DFT results

| crystal | space group | method | result | observed |
|---|---|---|---|---|
| intermetallic Nb<sub>2</sub>IrCo | R-3m, No. 166 | MACE-MPA-0 (machine-learned potential) | heat of formation -0.1 eV per atom | - |
| kesterite CdCu2GeSe4 | I-4 | N12-SX | calculated energy band gap 1.0 eV | CdCu2GeSe4 (α, stannite type, I-42m): band gap 1.2 eV |